DFT results

## interstitial H near the interface of amorphous SiO2 on amorphous InGaZnO4 (model 2), 3.1 Å into the amorphous InGaZnO4 from interface 1, bonded to 1 O at charge +1, bonded to 1 Zn at charge -1
TASK results
remark: one site in one model; shallow levels aren't counted
stable charge state q for any EF in the a-InGaZnO₄ gap: 1 e

## interstitial hydrogen near the interface between amorphous Al₂O₃ and the underlying amorphous InGaZnO₄, 0.4 Å deep in the amorphous InGaZnO₄ measured from interface #2, number of bonds: 1 to O for charge +1 e, 1 to In for charge -1 e
HSE06 results
remark: one site in one model; shallow levels aren't counted
stable charge state q for any EF in the a-InGaZnO₄ gap: 1 e